Calculated properties

TaWC2 [P4/mmm, No. 123]
functional: PW91
remark: doubtful: it includes the strain energy of another functional's geometry
formation energy referenced to the Fm-3m phases of TaC and WC: -3.685 meV per atom